Computed values

- CoFeB [Ima2], (001) plane strained biaxially by +0.8%: PBEsol net magnetic moment 0.97 μB/atom
- ScInCS [P3m1]: HSE03 calculated smallest direct gap 1.534 eV
- W2MoO6, two-dimensional crystal: PBE ionization energy 6.41 eV
- LiMg [P4/mmm], on the lattice of LiBi: vdW-DF density of states within about 0.2 eV of the Fermi level 0.462 states/eV per atom, mean Fermi velocity 9.218 10⁵ m/s, elastic constant C11 22.48 GPa, elastic constant C12 -0.82 GPa, elastic constant C13 7.09 GPa, elastic constant C33 0.64 GPa